DFT results

InGaZnO₄ in the amorphous state, Ga atom (bonded to 4 O; 2.98 Å from the defect) at an O vacancy holding one H (charge -1; as H on metal; the missing O was bonded to 1 In, 1 Ga and 1 Zn; nearest metals Zn at 2.0 Å, In at 2.1 Å, Ga at 2.2 Å, Ga at 2.6 Å and Ga at 2.9 Å); r2SCAN (remark: not checked against measurements; a learned potential made the glass; it may ionize in a larger cell; metals trap two of the electrons, and in HSE06 such forms are almost never as stable as charge +1; without the cell's charged background, about 0.2 eV higher per unit of positive charge; with the core hole its sign may differ); ΔE_B(Ga 1s, initial state) with respect to the pristine-film Ga average: -0.29 eV; Ga 1s binding energy shift in the initial-state approximation, relative to the same atom without the defect: -0.23 eV